Simulation summary

r2SCAN, at 300 K gives YAl3N4 (space group Cm) a conduction-band density of states effective mass of 0.29 mₑ and a hole DOS mass of 6.25 mₑ.
DFT-r2SCAN predicts that Zr$_{3}$GaC$_{2}$ (space group P6$_{3}$/mmc) has a K$_{0}$ of 155 GPa.